DFT results

Within DFT (r2SCAN), La2IrGa7 [P-4m2] is found to have an E_form of -0.62 eV per atom.
C₈H₈O₃ [#9] was studied in r2SCAN+rVV10, where its E_form equals -0.35 eV per atom.
KCdZnCl₅ [#15] was studied in r2SCAN+rVV10, where its E_form equals -1.66 eV per atom.
Within DFT (r2SCAN), Cr₂Pd₄Pt₃ [#12] is found to have an E_form of -0.20 eV per atom.